{"formula": "bare (0001)-oriented ruthenium surface", "case": "ordered monolayer of the thiol C6HF5S (R-SH → RS* + ½ H2, R = pentafluorophenyl)", "xc": "rev-vdW-DF2", "remark": "not checked against measurements; a small difference, which magnifies errors; at one density or more, a ring has leant over, and binds through its carbons", "grafting energy per additional molecule between grafting densities of 2.65 and 3.17 nm⁻² (negative = favourable) [eV]": -1.8, "grafting energy per additional molecule between grafting densities of 3.17 and 3.97 nm⁻² (negative = favourable) [eV]": -1.3}
{"formula": "uncoated NiAl(110) substrate", "case": "ordered monolayer of the carboxylic acid C7HF5O2 (R-COOH → RCOO* + ½ H2, R = pentafluorophenyl)", "xc": "BEEF-vdW on rev-vdW-DF2 geometries", "remark": "not checked against measurements; a small difference, which magnifies errors", "grafting energy per additional molecule between grafting densities of 2.89 and 3.46 nm⁻² (negative = favourable) [eV]": -2.2, "grafting energy per additional molecule between grafting densities of 3.46 and 4.33 nm⁻² (negative = favourable) [eV]": -1.5}
{"formula": "bare (111)-oriented gold surface", "case": "ordered monolayer of the alkyne C8H6 (R-C≡CH → RCC* + ½ H2, R = phenyl)", "xc": "optB88-vdW on rev-vdW-DF2 geometries", "remark": "not checked against measurements; without the herringbone reconstruction; a small difference, which magnifies errors", "grafting energy per additional molecule between grafting densities of 3.43 and 3.92 nm⁻² (negative = favourable) [eV]": -0.4, "grafting energy per additional molecule between grafting densities of 3.92 and 4.58 nm⁻² (negative = favourable) [eV]": -0.6}
{"formula": "uncoated TiC(100) substrate", "case": "ordered monolayer of the thiol C8H18S (R-SH → RS* + ½ H2, R = octyl)", "xc": "optB88-vdW on rev-vdW-DF2 geometries", "remark": "not checked against measurements; a small difference, which magnifies errors", "grafting energy per additional molecule between grafting densities of 3.57 and 4.29 nm⁻² (negative = favourable) [eV]": -0.8, "grafting energy per additional molecule between grafting densities of 4.29 and 5.36 nm⁻² (negative = favourable) [eV]": -1.2}
{"formula": "bare Ta(110)", "case": "ordered monolayer of the thiol C6H6S (R-SH → RS* + ½ H2, R = phenyl)", "xc": "r2SCAN+rVV10 on rev-vdW-DF2 geometries", "remark": "not checked against measurements; a small difference, which magnifies errors; at one density or more, a ring has leant over, and binds through its carbons; at one density or more, a packing with broken molecules is lower, so the layer may not last", "grafting energy per additional molecule between grafting densities of 3.72 and 4.35 nm⁻² (negative = favourable) [eV]": -0.6}
{"formula": "pristine (-111) facet of monoclinic-phase ZrO2", "case": "ordered monolayer of the carboxylic acid C12H22O2 (R-COOH → RCOO* + H*, R = undec-10-enyl, H* on a surface anion)", "xc": "rev-vdW-DF2", "remark": "not checked against measurements; a small difference, which magnifies errors", "grafting energy per additional molecule between grafting densities of 2.25 and 4.51 nm⁻² (negative = favourable) [eV]": -2.3}
{"formula": "uncoated Cu2O(111) substrate", "case": "ordered monolayer of the sulfonic acid C6H6O3S (R-SO3H → RSO3* + H*, R = phenyl, H* on a surface anion)", "xc": "rev-vdW-DF2", "remark": "not checked against measurements; a non-stoichiometric surface may be more stable; a small difference, which magnifies errors; at one density or more, not every molecule is bonded to the surface; at one density or more, protons moved, so the layer isn't quite the equation's product; at one density or more, includes a rearrangement of the surface", "grafting energy per additional molecule between grafting densities of 3.23 and 4.84 nm⁻² (negative = favourable) [eV]": -0.8}
{"formula": "bare tetragonal SrTiO3(001), TiO2-ended", "case": "ordered monolayer of the thiol C18H38S (R-SH → RS* + H*, R = octadecyl, H* on a surface anion)", "xc": "rev-vdW-DF2", "remark": "not checked against measurements; a small difference, which magnifies errors; at one density or more, protons moved, so the layer isn't quite the equation's product", "grafting energy per additional molecule between grafting densities of 3.30 and 4.95 nm⁻² (negative = favourable) [eV]": -2.6}
{"formula": "adsorbate-free α-Al2O3(1-102)", "case": "ordered monolayer of the amine C18H39N (R-NH2 → RNH2*, R = octadecyl)", "xc": "optB88-vdW on rev-vdW-DF2 geometries", "remark": "not checked against measurements; a small difference, which magnifies errors", "grafting energy per additional molecule between grafting densities of 2.74 and 4.11 nm⁻² (negative = favourable) [eV]": -4.2}
{"formula": "bare (111)-oriented nickel surface", "case": "ordered monolayer of the thiol C12H26S (R-SH → RS* + ½ H2, R = dodecyl)", "xc": "rev-vdW-DF2", "remark": "not checked against measurements; a small difference, which magnifies errors; at one density or more, not fully relaxed", "grafting energy per additional molecule between grafting densities of 4.81 and 5.50 nm⁻² (negative = favourable) [eV]": -2.8}
{"formula": "uncoated RuO2(110) substrate", "case": "ordered monolayer of the alcohol C8H18O (R-OH → RO* + H*, R = octyl, H* on a surface anion)", "xc": "r2SCAN+rVV10 on rev-vdW-DF2 geometries", "remark": "not checked against measurements; r2SCAN+rVV10's magnetism here may be an artefact; a small difference, which magnifies errors; at one density or more, without spin, though the layer may be magnetic", "grafting energy per additional molecule between grafting densities of 2.55 and 3.40 nm⁻² (negative = favourable) [eV]": -1.6}
{"formula": "bare (0001)-oriented cobalt surface", "case": "ordered monolayer of the sulfonic acid C10H5F17O3S (R-SO3H → RSO3* + ½ H2, R = 1H,1H,2H,2H-perfluorodecyl)", "xc": "BEEF-vdW on rev-vdW-DF2 geometries", "remark": "not checked against measurements; a small difference, which magnifies errors", "grafting energy per additional molecule between grafting densities of 2.72 and 3.17 nm⁻² (negative = favourable) [eV]": -1.3, "grafting energy per additional molecule between grafting densities of 3.17 and 3.81 nm⁻² (negative = favourable) [eV]": -1.7}
{"formula": "bare (111)-oriented platinum surface", "case": "ordered monolayer of the alkyne C10H18 (R-C≡CH → RCC* + ½ H2, R = octyl)", "xc": "BEEF-vdW on rev-vdW-DF2 geometries", "remark": "not checked against measurements; a small difference, which magnifies errors", "grafting energy per additional molecule between grafting densities of 3.75 and 4.28 nm⁻² (negative = favourable) [eV]": -0.4, "grafting energy per additional molecule between grafting densities of 4.28 and 5.00 nm⁻² (negative = favourable) [eV]": -0.4}
{"formula": "clean rutile SnO2(110) slab", "case": "ordered monolayer of the phosphonic acid C7H9O3P (R-PO(OH)2 → RPO3H* + H*, R = benzyl, H* on a surface anion)", "xc": "optB88-vdW on rev-vdW-DF2 geometries", "remark": "not checked against measurements; sensitive to the slab's thickness; a small difference, which magnifies errors; at one density or more, a proton has passed between the heads, so the equation gives their average form; at one density or more, protons moved, so the layer isn't quite the equation's product", "grafting energy per additional molecule between grafting densities of 2.33 and 3.11 nm⁻² (negative = favourable) [eV]": -2.6}
{"formula": "uncoated MgO(100) substrate", "case": "ordered monolayer of the alcohol C10H5F17O (R-OH → RO* + H*, R = 1H,1H,2H,2H-perfluorodecyl, H* on a surface anion)", "xc": "BEEF-vdW on rev-vdW-DF2 geometries", "remark": "not checked against measurements; a small difference, which magnifies errors; at one density or more, protons moved, so the layer isn't quite the equation's product", "grafting energy per additional molecule between grafting densities of 2.84 and 3.25 nm⁻² (negative = favourable) [eV]": -2.6, "grafting energy per additional molecule between grafting densities of 3.25 and 3.79 nm⁻² (negative = favourable) [eV]": -1.2}
{"formula": "bare Rh(111)", "case": "ordered monolayer of the sulfonic acid C4H10O3S (R-SO3H → RSO3* + ½ H2, R = butyl)", "xc": "BEEF-vdW on rev-vdW-DF2 geometries", "remark": "not checked against measurements; a small difference, which magnifies errors", "grafting energy per additional molecule between grafting densities of 3.22 and 4.02 nm⁻² (negative = favourable) [eV]": -1.1, "grafting energy per additional molecule between grafting densities of 4.02 and 4.60 nm⁻² (negative = favourable) [eV]": -0.2}